| compound | space group | system | theory | electron affinity [eV] |
|---|---|---|---|---|
| (100) SrCuSF surface | P4/nmm | d_slab = 13.6 Å | r²SCAN | 1.7 |
| (100) MgCd2Hg2S5 surface | Imm2 | d_slab = 6.2 Å | HSEsol | 4.1 |
| (11-20) SrCa2N2 surface | P-3m1 | d_slab = 7.9 Å | r²SCAN | 1.9 |
| CrSCl | Pmmn | sheet, 1 layer | vdW-DF | 6.0 |
| AgGaO2 | Pna21 | (010) surface, 7.1 Å film | HSE06 | 4.7 |
| KHgSe | - | (001) slab, thickness t ≈ 7 Å (ordered-cell indices) | HSE06@PBE | 2.1 |
| Na2PtI6 | R-3 | freestanding sheet, 2 layers thick | HSE06+D3(BJ) | 4.8 |
| (0001) La2Se3 surface | R-3c | d_slab = 9.8 Å | r²SCAN | 4.4 |